Simulation summary

r2SCAN+U predicts that Cs33Ti9O34 (space group R3, No. 146) has a density of 4.24 g/cm³ and an energy above competing phases of 125 meV/atom.

DFT-r2SCAN gives W2RuSi3 (space group P2_1, No. 4) a density of 10.99 g/cm³, an energy above competing phases of 112 meV/atom, a cohesive energy of 6.31 eV/atom and a states at Fermi level of 0.36 per eV per atom.

DFT-r2SCAN predicts that Ba2Bi2OSe4 (space group C2/m, No. 12) has a density of 6.12 g/cm³, an energy above competing phases of 52 meV/atom and a cohesive energy of 3.87 eV/atom.

r2SCAN+rVV10 predicts that Sn2PO4 (space group C2, No. 5) has a density of 4.58 g/cm³, an energy above competing phases of 115 meV/atom and a cohesive energy of 4.89 eV/atom.